crystal, symmetry, method, calculated band gap Eg [eV]
beta-Y2Si2O7, C2/m, PBE0@PBE, 7.36